Simulation summary

O₉Pb₃Ti₂Zr (No. 25), (001) biaxial strain, ε = +2% / SevenNet-l3i5 (machine-learned potential) / strain energy Es: 3.164 meV atom⁻¹ / mean in-plane stress σ∥ (positive = tensile): 1.895 GPa
4H-germanium, (0001) biaxial strain, ε = +2.4% / GFN1-xTB (tight binding) / strain energy Es: 11.40 meV atom⁻¹ / mean in-plane stress σ∥ (positive = tensile): 2.877 GPa
CaMg₄Sr (No. 186), -4.5% (0001) biaxial strain, out-of-plane dimension fixed / PET-OMat-S (machine-learned potential) / strain energy Es: 28.31 meV atom⁻¹ / mean in-plane stress σ∥ (positive = tensile): -3.869 GPa
delta-tungsten mononitride, (0001) biaxial strain, ε = -1.6% / SevenNet-l3i5 (machine-learned potential) / strain energy Es: 10.64 meV atom⁻¹ / mean in-plane stress σ∥ (positive = tensile): -10.43 GPa
BaCaO₄Ti (No. 107), (100) biaxial strain, ε = +1.6% / rigid-ion Morse (force field) / strain energy Es: 3.743 meV atom⁻¹ / mean in-plane stress σ∥ (positive = tensile): 2.564 GPa
Co₄Fe₅Ni₃Pt₂ (No. 99), [001] axis strained uniaxially by +1.5% / EAM (force field) / strain energy Es: 0.631 meV atom⁻¹ / uniaxial tensile stress (negative in compression): 1.185 GPa
GeSi2 (Cm), +1% uniaxial strain along [100] / GFN1-xTB (tight binding) / strain energy Es: 0.766 meV atom⁻¹ / uniaxial tensile stress (negative in compression): 1.050 GPa
CdHgTe₂ (No. 160), [11̄00] axis strained uniaxially by -1% / Stillinger-Weber (force field) / strain energy Es: 0.497 meV atom⁻¹ / uniaxial tensile stress (negative in compression): -0.468 GPa
Ge₆Ta₂W (No. 21), [100] axis strained uniaxially by -4.5% / MACE-MPA-0 (machine-learned potential) / strain energy Es: 31.68 meV atom⁻¹ / uniaxial tensile stress (negative in compression): -14.69 GPa
Fe3CoPtNi (P3m1), -2.25% biaxial strain in the (0001) plane, other dimensions held / PET-OMat-S (machine-learned potential) / strain energy Es: 16.97 meV atom⁻¹ / mean in-plane stress σ∥ (positive = tensile): -10.32 GPa
MoS₆Sn₂ (No. 148), -1.5% axial strain along [0001] at fixed cross-section / rev-vdW-DF2 / strain energy Es: 0.472 meV atom⁻¹ / uniaxial tensile stress (negative in compression): -0.497 GPa
GeO₄Si (No. 65), [100] axis strained uniaxially by -0.75% / rigid-ion Morse (force field) / strain energy Es: 0.549 meV atom⁻¹ / uniaxial tensile stress (negative in compression): -2.682 GPa